one additional O atom incorporated in an amorphous Ti₆₀Ni₄₀ matrix, single model cell, deepest site, distances to Ti of 2.09, 2.09, 2.12, 2.13, 2.14, 2.17 Å, excluding zero-point vibrations by PBEsol on rescaled r²SCAN geometries (remark: not checked against measurements; a learned potential made the glass) => solution energy per atom at the energetically most favourable site, relative to spin-triplet O₂(g) -5.72 eV
bixbyite indium(III) oxide, palladium dopant on an indium site, indium site having 6 oxygen neighbours, mean distance 2.18 Å, excess of spin-up over spin-down worth 0 μB at charge +1 and 1 μB at charge 0 by DFT (r2SCAN) (remark: one charge would lose its carrier to a band; from an extrapolated curve; such barriers missed their lab check, and real ones can be far lower) => activation barrier for capture of an electron at charge +1, Marcus model 0.30 eV
antiparallel bilayer of MgCl2 on GaS midway between AbbA BaC and AbbA CbA stacking, site letters run upward, cations lowercase and anions uppercase, layers constrained to equal in-plane lattice constants by r²SCAN+rVV10 (remark: not checked against measurements) => stacking energy relative to AbbA BaC 11.29 meV per unit cell, perpendicular distance between facing atomic planes of neighbouring layers 3.279 angstrom, ΔV (top vacuum − bottom vacuum) 81.8 mV
a-La₂Si₂O₇, one Kr atom, most stable site in a single supercell, center 2.25 Å from the nearest unperturbed host atom, shortest guest–host distance d(Kr–O) = 2.88 Å by rev-vdW-DF2 on r²SCAN+rVV10 geometries (remark: not checked against measurements; a learned potential made the glass; bonds of the glass change) => solution energy E_sol (gas-phase reference, negative = bound) 0.64 eV
rocksalt-structured GaN with 6.25% of its cation sites taken by Zn and 2.08% by W, 0 GPa, Ga₄₄Zn₃WN₄₈ quasirandom supercell, single configuration by r²SCAN+rVV10 => effective coordination number of N 5.9, d_mean(N), bond length 2.107 angstrom
(101) face of alpha-cristobalite SiO₂ with 2.4 O-bound trimethylsilyl groups and 2.4 OH groups per square nanometre, reacted atomic H (turned into CH4 (with CH3 from the slab, with no bond to the surface)), surface coverage 0.61 nm⁻² by r²SCAN on r²SCAN+rVV10 geometries (remark: one of several forms of this termination; other products may be lower) => change in vacuum level on adsorption (after minus before) -0.03 eV
cadmium telluride (CdTe), hydrogen–chlorine defect pair (Hᵢ–Cl_Te), charge 0, atom: Cd with 1 H at 1.87 Å, 3 Te at 2.84 to 2.97 Å and 1 Cl at 3.50 Å, 1.9 Å from the defect by r²SCAN ΔSCF (remark: such values missed their lab check, which had only other elements) => ΔE_B(Cd 3d) relative to the perfect crystal -0.04 eV, initial-state term of ΔE_B(Cd 3d) (defective minus perfect crystal) -0.07 eV, screening contribution to the Cd 3d binding-energy shift with respect to the pristine crystal 0.03 eV
rutile GeO2 (P42/mnm), Co on Ge's site, charge -1, atom: O with 2 Ge at 1.85 to 1.86 Å and 1 Co at 1.89 Å, 1.9 Å from the defect by PBEsol ΔSCF on r²SCAN geometries (remark: such values missed their lab check) => ΔE_B(O 1s) relative to the perfect crystal -0.76 eV
SiO₂/GaN structure with polar interfaces, Ga dangling bond (backed by three N) with Ge in place of the Ga (charge +2; 1.2 Å into the GaN from the interface at the Ga face (0001) of GaN; nearest its centre are Ge at 0.0 Å, N at 1.8 Å and N at 1.8 Å) in a stack by PBEsol on HSE06 geometries (remark: atoms' shifts narrowly missed their lab check; one small model of the interface) => initial-state N 1s core-level shift (CLS) in binding energy due to the defect for a single atom at 1.8 Å from its centre (3rd highest in value of 3 inequivalent sites there) 1.91 eV, defect-induced N 1s BE shift without final-state effects (one atom 1.8 Å from the defect center, 2nd highest signed value of the 3 site types there) 2.01 eV, defect-induced N 1s core-level binding energy shift (initial-state approximation, single atom at 1.8 Å from the defect centre, highest-valued of 3 groups there) 2.07 eV, defect-induced initial-state N 1s CLS of a single atom at 2.8 Å from the centre of the defect 1.15 eV, initial-state Ga 2p core-electron binding energy shift (ΔCEBE) induced by the defect on one atom lying 2.9 Å from its centre, the lower in value of 2 classes at that radius 1.18 eV, initial-state Ga 2p core-electron binding energy shift (ΔCEBE) induced by the defect on one atom lying 2.9 Å from its centre, the higher in value of 2 classes at that radius 1.25 eV
amorphous indium gallium zinc oxide with an atomic ratio of In:Ga:Zn = 5:1:3, O atom (bonded to 2 In and 2 Zn; 3.40 Å from the defect) at interstitial H (charge -1; as a hydroxyl; nearest metals Zn at 2.3 Å, Zn at 2.4 Å, In at 2.5 Å, Zn at 2.7 Å and Ga at 2.8 Å) by DFT (r2SCAN) (remark: not checked against measurements; a learned potential made the glass; the structure isn't a minimum in HSE06; it may ionize in a larger cell; metals trap two of the electrons, and in HSE06 such forms are almost never as stable as charge +1; includes a lasting rearrangement of the glass; without the cell's charged background, about 0.2 eV higher per unit of positive charge; with the core hole its sign may differ) => initial-state oxygen 1s core-electron binding energy minus its mean value in the film without defects 0.21 eV, initial-state chemical shift of the O 1s XPS binding energy from the same atom's defect-free value -0.08 eV
H-passivated Ge(110), neutral S atom on Ge's site, 1.36 nm² surface cell by HSE06-D3(BJ)//r²SCAN+rVV10 (remark: r2SCAN+rVV10 missed its lab check; its electronic state is in doubt) => surface segregation energy, layer 6 to layer 1, with the H on the top-layer site desorbed as ½ H₂ (negative if favorable) -1.31 eV
amorphous InGaO_x (In/Ga = 1/5), hydroxyl's O at interstitial H (charge -1; with two electrons trapped on metals) by r²SCAN ΔSCF (remark: a learned potential made the glass; without the cell's charged background, about 0.2 eV higher per unit of positive charge; some sites may ionize in a larger cell; some sites aren't minima in HSE06; most sites include a lasting rearrangement of the glass; most sites are probably less stable than at charge +1) => O 1s ⟨ΔE_b⟩ over 33 sites (zero at the mean O binding energy of the film without defects) 0.83 eV, minimum ΔE_B(O 1s) over 33 sites, referenced to the mean for O in the defect-free film 0.16 eV, shift in O 1s core-electron binding energy (ΔCEBE) from the O average of the film without defects, maximum of 33 sites 1.94 eV, site-averaged O 1s CLS in 2-fold gallium coordination (11 sites, site BE minus mean O BE in the defect-free film) 0.97 eV, site-averaged O 1s CLS in 3-fold gallium coordination (4 sites, site BE minus mean O BE in the defect-free film) 1.17 eV, O 1s core-level shift (CLS) from the mean O 1s binding energy of the defect-free film, averaged over the 12 sites with 1 In and 1 Ga nearest neighbours 0.62 eV
amorphous GaZnO_x (Ga/Zn = 2/1), Zn atom (with a share of the trapped electrons; neighbours O at 1.98, 2.06 and 2.22 Å; nearest metal Ga at 2.49 Å; 3.62 Å from the defect) at an O vacancy holding one H (charge -1; as H on metal; the missing O was bonded to 2 Ga and 1 Zn; nearest metals Ga at 1.7 Å, Zn at 2.0 Å, Ga at 2.5 Å, Zn at 3.0 Å and Ga at 3.1 Å) by DFT (r2SCAN) (remark: not checked against measurements; a learned potential made the glass; metals trap two of the electrons; without the cell's charged background, about 0.2 eV higher per unit of positive charge; with the core hole its sign may differ) => initial-state zinc 1s core-electron binding energy minus its mean value in the film without defects 0.57 eV, initial-state chemical shift of the Zn 1s XPS binding energy from the same atom's defect-free value 0.32 eV
amorphous indium gallium zinc oxide with an atomic ratio of In:Ga:Zn = 1:3:2, Zn atom (bonded to 4 O; 3.44 Å from the defect) at an O vacancy holding two H (charge 0; as two H on metals; the missing O was bonded to 2 Ga and 2 Zn; nearest metals Zn at 1.9 Å, Ga at 2.0 Å, Ga at 2.1 Å, Zn at 2.4 Å and Zn at 3.4 Å) by LAK on r²SCAN geometries (remark: such values missed their lab check; a learned potential made the glass) => C_Q (e²qQ/h) of ⁶⁷Zn 27.9 MHz
formation of CH₃O* and H* from CH₃OH* on the Rh(111) slab with EtCp preadsorbed at a surface density of 1.9 nm⁻², surface cell area 1.57 nm² by optB88-vdW//rev-vdW-DF2 (remark: the same calculation in rev-vdW-DF2 missed its lab check on clean surfaces' barriers) => E_a from the adsorbed reactant 0.79 eV, E_a,rev (from separately adsorbed products) 0.79 eV
antipolar orthorhombic (Pbca) Hf0.25Zr0.75O2 with Sc on 12.5% of the cation sites and compensating vacancies on 3.12% of the O sites, stress-free, one quasi-random Zr21Hf7Sc4O62 cell by r²SCAN+rVV10 => effective coordination number of O 3.4, d_mean(O), bond length 2.137 angstrom